| crystal | symmetry | case | method | E_surf [J/m^2] |
|---|---|---|---|---|
| (11-20) CuAl₃ surface | R-3m | 5.6 Å film | r2SCAN | 1.09 |
| (010) InGeTe₃ surface | P2₁/m | 8.5 Å film | PBEsol | 0.31 |
| (10-11) SrMg₂As₂ surface | P-3m1 | 13.5 Å film | r2SCAN | 0.56 |
| Sr4GaBi | C2/c | (010) surface, 14.7 Å film | r2SCAN | 0.35 |